{"compound": "one Zr_Ti substitutional defect at 4.2 Å depth under the TiN(100) surface", "method": "RPBE on rescaled rev-vdW-DF2 geometries", "remark": "the same calculation in rev-vdW-DF2 missed its lab check on pure metals", "substitutional energy of Zr at the Ti site (μ_Zr and μ_Ti from the pure solids) [eV]": 0.44}
{"compound": "zirconium in place of an niobium atom in amorphous NbN", "system": "average over sites", "method": "RPBE on r²SCAN geometries", "remark": "not checked against measurements; a learned potential made the glass", "E_sub (vs. bulk Zr and bulk Nb) [eV]": -1.00}